Relaxed structures from a DFT study of C on Al's site next to a vacancy of O in Al2O3 (R-3c)

They can include metastable forms and reference structures, such as a clean host or a free molecule. Learned potentials proposed many of the starting structures, and made any amorphous part.

A periodic cell (Al75CO113, charge -1, net moment 2 μB), relaxed in HSE06:
189
Lattice="4.7596 10.9917 -4.3321 7.1393 -9.6178 -4.3321 -11.8989 -1.374 -4.3321" pbc="T T T"
Al 0.012 0.006 -11.087
Al -0.031 -2.758 -10.6
Al -2.394 1.377 -10.58
Al 2.398 1.392 -10.596
O -0.906 -4.125 -9.753
O 1.643 -2.848 -9.756
O -0.722 -1.243 -9.756
O 1.461 0.02 -9.768
O -0.719 1.277 -9.771
O 1.652 2.859 -9.76
O -0.918 4.126 -9.759
O -3.142 -5.243 -9.701
O -3.107 -2.788 -9.731
O 4.028 -1.252 -9.747
O -3.305 0.017 -9.741
O 6.222 0.005 -9.737
O 4.04 1.268 -9.744
O -3.113 2.866 -9.74
O -3.114 5.384 -9.746
Al -4.698 -5.487 -8.949
Al -0.022 -5.519 -8.934
Al -2.379 -1.36 -8.908
Al 2.374 -1.371 -8.916
Al 7.147 -1.365 -8.892
Al -4.767 2.743 -8.89
Al 0.003 2.756 -8.905
Al 4.767 2.752 -8.892
Al -2.376 6.869 -8.904
Al -2.398 -4.118 -8.457
Al -4.859 -8.233 -8.363
Al 2.371 -4.123 -8.424
Al -4.776 0.008 -8.406
Al 0.001 0.005 -8.435
Al 4.761 0.003 -8.417
Al 9.53 -0.023 -8.404
Al -2.384 4.121 -8.416
Al 2.385 4.122 -8.44
Al -4.761 8.23 -8.427
O -3.819 -9.576 -7.652
O -6.45 -8.35 -7.566
O -1.636 -8.368 -7.586
O -4.011 -6.793 -7.622
O -6.207 -5.514 -7.589
O -1.439 -5.489 -7.573
O 3.309 -5.491 -7.577
O 0.738 -4.229 -7.576
O 5.469 -4.222 -7.583
O -6.403 -2.632 -7.577
O -1.649 -2.63 -7.582
O 3.108 -2.629 -7.583
O 7.858 -2.623 -7.592
O -3.84 -1.354 -7.562
O 0.923 -1.369 -7.593
O 5.68 -1.363 -7.577
O 10.444 -1.393 -7.582
O -6.437 -0.088 -7.565
O -1.644 -0.103 -7.589
O 3.106 -0.101 -7.58
O 7.869 -0.096 -7.582
O -4.021 1.489 -7.585
O 0.73 1.49 -7.585
O 5.478 1.488 -7.564
O 10.258 1.499 -7.592
O -6.22 2.729 -7.574
O -1.455 2.745 -7.597
O 3.3 2.747 -7.582
O 8.06 2.747 -7.574
O -4.033 4.011 -7.578
O 0.733 4.007 -7.593
O 5.482 4.012 -7.567
O -6.4 5.608 -7.596
O -1.655 5.618 -7.598
O 3.109 5.604 -7.594
O -3.837 6.871 -7.58
O 0.922 6.874 -7.6
O -6.409 8.141 -7.59
O -1.65 8.14 -7.58
O -4.027 9.72 -7.573
O 0.774 -6.754 -7.511
O -4.038 -4.229 -7.54
Al -2.362 -6.864 -6.775
Al -0.001 -2.755 -6.75
Al -0.001 5.501 -6.757
Al -7.151 -6.851 -6.719
Al 2.407 -6.864 -6.717
Al 9.518 -2.935 -6.725
Al -4.746 -2.746 -6.732
Al 4.764 -2.733 -6.735
Al -2.374 1.378 -6.74
Al 2.374 1.388 -6.743
Al 7.132 1.374 -6.725
Al -4.77 5.497 -6.734
Al 4.748 5.497 -6.732
Al -2.366 9.624 -6.732
Al -7.139 1.417 -6.613
Al -4.757 -5.484 -6.273
Al 0.018 -5.5 -6.267
Al 4.78 -5.492 -6.269
Al -7.112 -1.385 -6.256
Al -2.375 -1.378 -6.266
Al 2.381 -1.379 -6.269
Al -2.388 6.879 -6.262
Al 2.381 6.874 -6.266
Al 7.129 6.861 -6.255
Al 2.389 -9.613 -6.247
Al 7.178 -1.381 -6.245
Al -4.758 2.745 -6.243
Al 0.008 2.766 -6.247
Al 4.743 2.756 -6.235
O -0.783 4.256 -5.485
O 1.428 5.528 -5.464
O 4.048 6.77 -5.467
O 4.045 -9.727 -5.412
O 1.672 -8.133 -5.383
O 6.483 -8.087 -5.407
O -0.916 -6.875 -5.413
O 3.866 -6.864 -5.408
O -3.107 -5.616 -5.429
O 1.67 -5.605 -5.392
O 6.489 -5.639 -5.428
O -5.492 -4.012 -5.411
O -0.719 -4.012 -5.413
O 4.045 -4.018 -5.411
O -8.055 -2.759 -5.417
O -3.291 -2.748 -5.414
O 1.464 -2.748 -5.418
O 6.206 -2.74 -5.412
O -10.23 -1.499 -5.419
O -5.464 -1.501 -5.408
O -0.726 -1.491 -5.422
O 4.027 -1.482 -5.415
O -3.08 0.106 -5.407
O 1.638 0.099 -5.43
O 6.407 0.117 -5.405
O -5.584 1.338 -5.401
O -0.92 1.381 -5.423
O 3.822 1.384 -5.375
O -3.102 2.637 -5.418
O 1.668 2.635 -5.39
O 6.405 2.636 -5.409
O -5.467 4.246 -5.409
O 4.001 4.196 -5.379
O -3.306 5.511 -5.417
O 6.21 5.483 -5.413
O -0.746 6.782 -5.423
O 6.414 8.349 -5.417
O 1.656 8.364 -5.419
O 3.847 9.628 -5.416
O -7.758 0.047 -5.348
O -7.672 2.581 -5.333
Al 4.761 -8.256 -4.578
Al -2.375 -4.126 -4.584
Al 2.39 -4.119 -4.569
Al -9.423 -0.037 -4.579
Al -4.729 -0.017 -4.561
Al -0.023 -0.014 -4.582
Al 4.76 0.001 -4.561
Al -2.39 4.13 -4.588
Al 4.751 8.231 -4.574
Al 2.3 4.216 -4.467
Al 2.379 -6.867 -4.075
Al 0.005 -2.757 -4.094
Al 4.781 -2.756 -4.094
Al -4.755 -2.749 -4.093
Al 2.336 1.305 -4.123
Al -7.082 1.409 -4.057
Al -2.378 1.377 -4.092
Al -0.043 5.539 -4.125
Al 4.75 5.482 -4.092
O 0.789 4.139 -3.435
O 3.135 5.413 -3.376
O 0.932 -4.126 -3.252
O -1.65 -2.857 -3.258
O 3.121 -2.869 -3.251
O 0.731 -1.273 -3.252
O 3.296 -0.023 -3.253
O 0.686 1.23 -3.295
O -1.662 2.867 -3.258
O 3.11 -5.386 -3.237
O -4.02 -1.266 -3.243
O -6.189 0.006 -3.218
O -1.461 0.001 -3.242
O -4.006 1.261 -3.225
O 2.902 2.685 -2.935
Al 0.028 2.824 -2.517
Al -2.37 -1.376 -2.399
Al 2.386 -1.39 -2.407
Al 0.016 0.014 -1.93
C 2.088 2.725 -1.791

A periodic cell (Al75CO113, charge -1, net moment 2 μB), relaxed in HSE06:
189
Lattice="4.7596 10.9917 -4.3321 7.1393 -9.6178 -4.3321 -11.8989 -1.374 -4.3321" pbc="T T T"
Al -0.005 -0.005 -11.071
Al -0.016 -2.741 -10.572
Al -2.377 1.357 -10.581
Al 2.372 1.388 -10.592
O -0.909 -4.163 -9.803
O -3.106 -2.875 -9.78
O -0.717 -1.247 -9.772
O -3.322 0.008 -9.779
O 1.47 0.012 -9.751
O -0.697 1.306 -9.802
O 1.66 2.895 -9.755
O -0.913 4.146 -9.753
O -3.113 -5.394 -9.747
O 1.652 -2.876 -9.748
O 4.015 -1.27 -9.743
O 6.185 -0.006 -9.717
O 4.018 1.269 -9.746
O -3.098 2.86 -9.742
O -3.104 5.384 -9.745
Al -4.755 -5.481 -8.897
Al 0.003 -5.491 -8.91
Al 2.368 -1.379 -8.896
Al 7.135 -1.383 -8.893
Al -4.754 2.747 -8.905
Al 0.011 2.764 -8.925
Al 4.753 2.756 -8.91
Al -2.383 6.873 -8.908
Al -2.393 -1.375 -8.717
Al -4.78 -0.004 -8.466
Al 0.003 -0.001 -8.454
Al -4.758 -8.233 -8.416
Al -2.373 -4.113 -8.448
Al 2.36 -4.123 -8.407
Al 4.755 -0.002 -8.407
Al 9.522 -0.003 -8.417
Al -2.375 4.13 -8.433
Al 2.387 4.152 -8.429
Al -4.763 8.238 -8.418
O -3.97 -1.39 -7.75
O -1.622 -2.704 -7.705
O -1.613 -0.024 -7.721
O -3.833 -9.611 -7.587
O -1.654 -8.35 -7.582
O -6.412 -8.345 -7.593
O 0.739 -6.77 -7.591
O -4.026 -6.742 -7.576
O -6.21 -5.481 -7.575
O -1.451 -5.51 -7.603
O 3.31 -5.521 -7.599
O -4.021 -4.205 -7.552
O 0.72 -4.233 -7.578
O 5.485 -4.239 -7.585
O -6.433 -2.628 -7.583
O 3.117 -2.647 -7.589
O 7.862 -2.646 -7.593
O 0.934 -1.369 -7.592
O 5.679 -1.387 -7.587
O 10.448 -1.377 -7.594
O -6.44 -0.106 -7.602
O 3.112 -0.112 -7.579
O 7.863 -0.115 -7.598
O -4.018 1.448 -7.557
O 0.733 1.503 -7.589
O 5.484 1.504 -7.595
O 10.249 1.494 -7.595
O -6.208 2.735 -7.581
O -1.442 2.77 -7.59
O 3.297 2.762 -7.586
O 8.06 2.757 -7.596
O -4.016 3.986 -7.571
O 0.733 4.028 -7.592
O 5.488 4.018 -7.589
O -6.404 5.598 -7.587
O -1.647 5.612 -7.588
O 3.111 5.623 -7.572
O -3.844 6.853 -7.578
O 0.928 6.894 -7.604
O -6.406 8.129 -7.585
O -1.69 8.123 -7.559
O -4.036 9.73 -7.58
Al -2.307 1.326 -6.862
Al -4.733 -2.643 -6.78
Al -7.126 -6.867 -6.742
Al 2.379 -6.888 -6.749
Al -2.368 -6.849 -6.746
Al -0.148 -2.655 -6.737
Al 4.759 -2.745 -6.736
Al 9.515 -2.736 -6.74
Al -7.149 1.362 -6.749
Al 2.38 1.37 -6.744
Al 7.148 1.374 -6.748
Al -4.77 5.476 -6.733
Al 0.004 5.503 -6.75
Al 4.765 5.504 -6.74
Al -2.406 9.617 -6.716
Al -4.747 -5.452 -6.258
Al 0.009 -5.459 -6.273
Al 4.77 -5.491 -6.252
Al -7.178 -1.377 -6.275
Al 2.351 -1.401 -6.251
Al -4.75 2.702 -6.256
Al -0.005 2.739 -6.271
Al -9.513 2.755 -6.261
Al 4.758 2.752 -6.265
Al -2.397 6.861 -6.253
Al 7.14 6.871 -6.261
Al 2.367 -9.645 -6.221
Al 7.15 -1.361 -6.244
Al 2.389 6.874 -6.249
O 6.353 0.129 -5.487
O 4.028 -9.729 -5.408
O 1.654 -8.137 -5.427
O 6.416 -8.127 -5.418
O -0.917 -6.851 -5.421
O 3.844 -6.882 -5.438
O 1.663 -5.62 -5.421
O 6.418 -5.601 -5.41
O -3.094 -5.539 -5.413
O -5.454 -3.975 -5.397
O -0.743 -4.008 -5.417
O 4.05 -4.021 -5.412
O -8.079 -2.757 -5.411
O 1.526 -2.79 -5.4
O 6.219 -2.742 -5.411
O -10.248 -1.482 -5.404
O -5.605 -1.501 -5.379
O -0.559 -1.527 -5.366
O 4.023 -1.492 -5.419
O -7.887 0.116 -5.42
O 1.661 0.124 -5.418
O -5.673 1.335 -5.414
O -0.991 1.31 -5.426
O -10.438 1.381 -5.416
O 3.826 1.386 -5.423
O -3.105 2.497 -5.404
O -7.857 2.627 -5.426
O 1.631 2.64 -5.418
O 6.403 2.654 -5.419
O -5.473 4.206 -5.417
O -0.742 4.213 -5.42
O 4.03 4.235 -5.418
O -3.3 5.467 -5.422
O 1.449 5.494 -5.428
O 6.225 5.493 -5.413
O -0.733 6.749 -5.426
O 4.036 6.755 -5.412
O 1.653 8.344 -5.402
O 6.41 8.347 -5.407
O 3.833 9.617 -5.412
O -3.341 -2.397 -5.344
C -3.108 -0.971 -5.347
Al 4.765 -8.245 -4.568
Al 2.397 -4.133 -4.574
Al -0.01 -0.051 -4.606
Al -9.526 -0.001 -4.57
Al 4.748 0.001 -4.59
Al -2.388 4.105 -4.577
Al 2.375 4.121 -4.577
Al 4.76 8.243 -4.565
Al -2.342 -4.057 -4.548
Al -4.824 -0.064 -4.533
Al 2.38 -6.869 -4.099
Al -4.826 -2.741 -4.054
Al 0.047 -2.72 -4.121
Al 4.762 -2.737 -4.088
Al -7.15 1.375 -4.096
Al 2.362 1.367 -4.1
Al -0.007 5.492 -4.094
Al 4.76 5.492 -4.088
Al -2.324 1.406 -4.015
O 3.119 -5.39 -3.252
O 3.285 -0.002 -3.25
O -4.007 1.212 -3.285
O 0.713 1.267 -3.26
O 3.097 2.858 -3.257
O 0.918 4.123 -3.254
O 3.1 5.378 -3.262
O 0.93 -4.125 -3.246
O -1.645 -2.853 -3.243
O 3.123 -2.869 -3.231
O 0.747 -1.256 -3.203
O -6.24 0.003 -3.229
O -1.466 0.002 -3.231
O -1.63 2.876 -3.24
O -4.121 -1.315 -3.118
Al -2.393 -1.379 -2.404
Al 2.379 -1.383 -2.397
Al 0.022 2.749 -2.392
Al 0.008 -0.008 -1.928

A periodic cell (Al75CO113, charge -2, net moment 1 μB), relaxed in HSE06:
189
Lattice="4.7596 10.9917 -4.3321 7.1393 -9.6178 -4.3321 -11.8989 -1.374 -4.3321" pbc="T T T"
Al 0.016 0.009 -11.091
Al -0.032 -2.758 -10.603
Al -2.387 1.374 -10.584
Al 2.397 1.389 -10.62
O -0.908 -4.123 -9.751
O 1.642 -2.851 -9.757
O -0.722 -1.246 -9.754
O 1.464 0.015 -9.767
O -0.721 1.271 -9.764
O 1.655 2.856 -9.76
O -0.916 4.122 -9.761
O -3.147 -5.235 -9.705
O -3.11 -2.784 -9.733
O 4.028 -1.256 -9.749
O -3.308 0.019 -9.74
O 6.222 0.005 -9.737
O 4.039 1.26 -9.74
O -3.113 2.861 -9.742
O -3.111 5.376 -9.748
Al -4.702 -5.496 -8.955
Al -0.025 -5.521 -8.933
Al -2.38 -1.357 -8.909
Al 2.373 -1.371 -8.918
Al 7.147 -1.355 -8.893
Al -4.77 2.738 -8.886
Al 4.764 2.747 -8.892
Al 0.006 2.751 -8.908
Al -2.375 6.865 -8.91
Al -2.4 -4.12 -8.46
Al -4.827 -8.25 -8.415
Al 2.373 -4.126 -8.428
Al -4.786 0.006 -8.401
Al 0.001 0.004 -8.438
Al 4.756 0.004 -8.419
Al 9.532 -0.022 -8.405
Al -2.386 4.116 -8.422
Al 2.386 4.115 -8.445
Al -4.761 8.239 -8.432
O -3.82 -9.588 -7.632
O -6.432 -8.355 -7.57
O -1.606 -8.371 -7.556
O -4.01 -6.794 -7.627
O -6.208 -5.509 -7.585
O -1.439 -5.489 -7.571
O 3.311 -5.493 -7.58
O 0.739 -4.23 -7.578
O 5.461 -4.209 -7.599
O -6.4 -2.637 -7.579
O -1.651 -2.632 -7.584
O 3.105 -2.63 -7.586
O 7.855 -2.608 -7.598
O -3.842 -1.356 -7.564
O 0.921 -1.372 -7.594
O 5.676 -1.36 -7.578
O 10.443 -1.395 -7.583
O -6.444 -0.093 -7.57
O -1.646 -0.105 -7.59
O 3.105 -0.104 -7.58
O 7.867 -0.092 -7.583
O -4.025 1.486 -7.584
O 0.729 1.487 -7.585
O 5.478 1.486 -7.563
O 10.251 1.488 -7.578
O -6.234 2.72 -7.569
O -1.458 2.741 -7.603
O 3.299 2.742 -7.579
O 8.061 2.748 -7.573
O -4.037 4.006 -7.582
O 0.733 4.004 -7.602
O 5.483 4.008 -7.566
O -6.401 5.603 -7.596
O -1.655 5.618 -7.606
O 3.111 5.6 -7.599
O -3.838 6.869 -7.583
O 0.922 6.872 -7.608
O -6.41 8.133 -7.588
O -1.649 8.139 -7.584
O -4.02 9.719 -7.58
O 0.779 -6.754 -7.508
O -4.036 -4.23 -7.542
Al -2.359 -6.875 -6.785
Al -0.002 -2.757 -6.751
Al 0.005 5.496 -6.766
Al -7.139 -6.862 -6.729
Al 2.412 -6.866 -6.718
Al 9.513 -2.932 -6.729
Al -4.744 -2.751 -6.733
Al 4.761 -2.735 -6.737
Al -2.378 1.378 -6.736
Al 2.37 1.384 -6.725
Al 7.132 1.376 -6.723
Al -4.77 5.493 -6.736
Al 4.746 5.49 -6.73
Al -2.367 9.625 -6.737
Al -7.235 1.416 -6.619
Al -4.753 -5.492 -6.281
Al 0.019 -5.505 -6.267
Al 4.791 -5.5 -6.274
Al -7.104 -1.388 -6.257
Al -2.375 -1.378 -6.267
Al 2.38 -1.379 -6.268
Al -2.39 6.878 -6.269
Al 2.382 6.869 -6.267
Al 7.133 6.851 -6.257
Al 2.392 -9.615 -6.247
Al 7.174 -1.378 -6.246
Al -4.778 2.73 -6.24
Al 0.005 2.766 -6.246
Al 4.737 2.754 -6.232
O -0.795 4.262 -5.51
O 1.431 5.531 -5.478
O 4.051 6.769 -5.47
O 4.04 -9.733 -5.406
O 1.671 -8.136 -5.381
O 6.445 -8.119 -5.387
O -0.912 -6.874 -5.406
O 3.859 -6.867 -5.408
O -3.105 -5.619 -5.432
O 1.67 -5.606 -5.392
O 6.449 -5.617 -5.419
O -5.488 -4.017 -5.414
O -0.717 -4.016 -5.415
O 4.043 -4.018 -5.416
O -8.047 -2.768 -5.422
O -3.285 -2.752 -5.417
O 1.465 -2.754 -5.422
O 6.205 -2.739 -5.415
O -10.232 -1.541 -5.418
O -5.453 -1.509 -5.41
O -0.726 -1.496 -5.428
O 4.026 -1.483 -5.415
O -3.081 0.103 -5.409
O 1.643 0.093 -5.435
O 6.403 0.117 -5.406
O -5.582 1.34 -5.387
O -0.927 1.377 -5.433
O 3.818 1.386 -5.373
O -3.106 2.636 -5.418
O 1.658 2.633 -5.393
O 6.402 2.635 -5.409
O -5.47 4.245 -5.41
O 4 4.195 -5.376
O -3.307 5.508 -5.422
O 6.211 5.476 -5.414
O -0.747 6.793 -5.433
O 6.418 8.328 -5.416
O 1.656 8.362 -5.421
O 3.846 9.623 -5.417
O -7.711 0.033 -5.339
O -7.679 2.584 -5.32
Al 4.767 -8.257 -4.577
Al -2.375 -4.132 -4.586
Al 2.393 -4.122 -4.572
Al -9.404 -0.006 -4.632
Al -4.725 -0.015 -4.562
Al -0.019 -0.02 -4.586
Al 4.751 0.004 -4.557
Al -2.384 4.126 -4.588
Al 4.755 8.23 -4.578
Al 2.294 4.199 -4.426
Al 2.38 -6.871 -4.078
Al 0.006 -2.765 -4.094
Al 4.781 -2.757 -4.096
Al -4.754 -2.75 -4.097
Al 2.327 1.323 -4.083
Al -7.073 1.403 -4.063
Al -2.362 1.383 -4.082
Al 4.749 5.476 -4.092
Al -0.053 5.566 -4.15
O 0.766 4.195 -3.476
O 3.139 5.424 -3.374
O 0.933 -4.137 -3.255
O -1.65 -2.865 -3.26
O 3.121 -2.875 -3.253
O 0.729 -1.295 -3.256
O 3.295 -0.032 -3.251
O 0.659 1.191 -3.331
O -1.639 2.875 -3.258
O 3.114 -5.391 -3.239
O -4.017 -1.271 -3.244
O -6.176 0.003 -3.21
O -1.471 -0.013 -3.248
O -3.997 1.26 -3.219
O 2.853 2.69 -2.919
Al 0.114 2.875 -2.506
Al -2.366 -1.379 -2.399
Al 2.378 -1.395 -2.404
Al 0.017 0.031 -1.932
C 1.883 2.615 -1.682

A periodic cell (Al75CO113, charge -3), relaxed in HSE06:
189
Lattice="4.7596 10.9917 -4.3321 7.1393 -9.6178 -4.3321 -11.8989 -1.374 -4.3321" pbc="T T T"
Al -0.024 -0.018 -11.092
Al -0.019 -2.738 -10.578
Al -2.37 1.344 -10.562
Al 2.387 1.364 -10.597
O -0.921 -4.151 -9.779
O -0.692 -1.254 -9.761
O 6.224 -0.012 -9.756
O -0.673 1.305 -9.818
O -3.121 -5.376 -9.724
O 1.65 -2.874 -9.728
O -3.123 -2.825 -9.672
O 4.031 -1.267 -9.726
O -3.312 -0.003 -9.694
O 1.496 -0.002 -9.74
O 4.039 1.26 -9.744
O -3.096 2.867 -9.74
O 1.664 2.85 -9.748
O -0.917 4.127 -9.741
O -3.115 5.373 -9.733
Al -4.763 -5.484 -8.882
Al -0.008 -5.492 -8.906
Al 2.388 -1.389 -8.887
Al 7.137 -1.375 -8.855
Al 0.001 2.747 -8.911
Al 4.798 2.739 -8.924
Al -4.764 2.761 -8.902
Al -2.403 6.851 -8.884
Al -2.305 -1.34 -8.69
Al 9.514 0 -8.613
Al 0.067 0.01 -8.47
Al -4.765 -8.245 -8.421
Al -2.381 -4.107 -8.418
Al 2.361 -4.13 -8.397
Al -4.759 0.049 -8.385
Al 4.772 0 -8.418
Al -2.376 4.105 -8.399
Al 2.39 4.091 -8.418
Al -4.767 8.239 -8.412
O -1.519 -0.005 -7.762
O -1.615 -2.698 -7.667
O -3.831 -9.628 -7.597
O -1.661 -8.361 -7.579
O -6.407 -8.341 -7.589
O -4.033 -6.753 -7.576
O 0.73 -6.764 -7.58
O -6.218 -5.493 -7.565
O -1.462 -5.514 -7.587
O 3.301 -5.501 -7.56
O 0.721 -4.235 -7.574
O 5.486 -4.23 -7.559
O -6.386 -2.624 -7.566
O 3.119 -2.647 -7.563
O 0.938 -1.378 -7.558
O 5.672 -1.367 -7.553
O 10.449 -1.376 -7.562
O -6.434 -0.094 -7.569
O 3.123 -0.118 -7.569
O 0.771 1.5 -7.597
O 5.503 1.482 -7.572
O 10.238 1.498 -7.566
O -4.049 1.567 -7.624
O -1.448 2.742 -7.584
O 3.318 2.733 -7.578
O -6.243 2.765 -7.58
O -4.033 4.03 -7.569
O 0.735 4.004 -7.574
O 5.489 4.009 -7.583
O -6.41 5.598 -7.579
O 3.111 5.576 -7.593
O -3.845 6.859 -7.563
O -4.021 9.725 -7.574
O -4.033 -4.202 -7.534
O 7.842 -2.658 -7.5
O 7.855 -0.117 -7.543
O 8.055 2.784 -7.517
O -1.657 5.589 -7.546
O 0.904 6.828 -7.515
O -6.37 8.12 -7.538
O -1.681 8.102 -7.54
O -3.826 -1.136 -7.31
Al -2.339 1.221 -6.794
Al -7.135 -6.88 -6.722
Al -2.378 -6.873 -6.735
Al 2.386 -6.917 -6.732
Al -0.125 -2.7 -6.72
Al 4.769 -2.74 -6.711
Al 9.521 -2.714 -6.73
Al -7.16 1.39 -6.731
Al 2.392 1.367 -6.733
Al 7.171 1.367 -6.716
Al -4.773 5.49 -6.72
Al 0.011 5.48 -6.691
Al 4.733 5.498 -6.733
Al -2.357 9.63 -6.727
Al -4.667 -2.662 -6.64
Al 0.019 -5.495 -6.272
Al -7.172 -1.398 -6.259
Al -4.736 2.721 -6.252
Al -0.008 2.746 -6.278
Al 4.768 2.745 -6.262
Al -9.54 2.766 -6.255
Al 2.346 7.029 -6.255
Al -4.766 -5.476 -6.24
Al 4.761 -5.493 -6.238
Al 2.368 -1.399 -6.247
Al 7.17 -1.35 -6.217
Al -2.382 6.864 -6.234
Al 7.137 6.866 -6.248
C -3.275 -0.172 -5.74
O 1.677 -8.15 -5.433
O 6.393 -8.146 -5.445
O -0.908 -6.886 -5.423
O 3.845 -6.861 -5.403
O -3.11 -5.646 -5.411
O 1.661 -5.619 -5.407
O 6.413 -5.604 -5.399
O -5.521 -4.055 -5.368
O -0.716 -4.051 -5.435
O 4.043 -4.008 -5.395
O -8.088 -2.767 -5.401
O 1.487 -2.769 -5.39
O 6.213 -2.737 -5.385
O -5.612 -1.576 -5.378
O -10.265 -1.497 -5.414
O 4.03 -1.482 -5.396
O -7.9 0.105 -5.421
O 1.661 0.11 -5.414
O 6.422 0.117 -5.36
O -10.451 1.373 -5.413
O -5.759 1.406 -5.416
O -0.907 1.399 -5.438
O 3.84 1.373 -5.407
O -7.906 2.644 -5.409
O -3.107 2.65 -5.378
O 1.652 2.636 -5.415
O 6.395 2.645 -5.407
O -5.486 4.221 -5.407
O -0.728 4.227 -5.399
O 4.025 4.231 -5.416
O -3.31 5.499 -5.392
O 1.453 5.499 -5.392
O 6.21 5.495 -5.414
O -0.753 6.744 -5.365
O 4.021 6.766 -5.434
O 6.415 8.334 -5.395
O 3.997 -9.654 -5.3
O -3.35 -2.86 -5.277
O -0.678 -1.536 -5.311
O 1.593 8.282 -5.278
O 3.913 9.607 -5.305
Al -2.348 -4.207 -4.562
Al 2.394 -4.135 -4.565
Al -4.874 -0.054 -4.636
Al -9.542 -0.022 -4.584
Al 0.004 0.018 -4.603
Al 4.77 0.005 -4.551
Al -2.382 4.146 -4.561
Al 2.37 4.133 -4.578
Al 4.755 -8.251 -4.54
Al 4.753 8.247 -4.546
Al -2.419 -1.427 -4.435
Al 2.387 -6.881 -4.089
Al 0.044 -2.766 -4.082
Al 4.771 -2.729 -4.059
Al -7.159 1.376 -4.09
Al 2.37 1.373 -4.085
Al -2.358 1.474 -4.099
Al 0.009 5.505 -4.065
Al 4.744 5.504 -4.09
Al -4.801 -2.829 -4.032
O -1.513 -0.01 -3.452
O -1.665 -2.882 -3.377
O -4.062 -1.306 -3.338
O -6.235 0.001 -3.267
O -4.001 1.243 -3.288
O 0.714 1.251 -3.261
O 3.114 -5.384 -3.241
O 0.932 -4.138 -3.238
O 3.113 -2.857 -3.227
O 0.725 -1.27 -3.215
O 3.292 -0.009 -3.242
O -1.635 2.889 -3.23
O 3.092 2.862 -3.248
O 0.914 4.113 -3.231
O 3.09 5.387 -3.249
Al 2.35 -1.372 -2.375
Al 0.008 2.718 -2.391
Al -4.589 -0.101 -1.968
Al -0.129 -0.101 -1.941
